Computed values

Calculations on Ge, doped with 10^20.35 cm⁻³ Al, grown at 650 °C with 10^−1 bar of hydrogen, annealed at 300 °C with VASP (PBEsol with hybrid band edges) yield a log10 p (cm^-3) of 20.35.

With our DFT code (r²SCAN), we obtain for germanium containing 10^20.12 boron atoms per cm³ and grown at 600 °C a log10 p (cm^-3) of 20.12 and a supersaturation expressed as a chemical potential difference of 0.611 eV.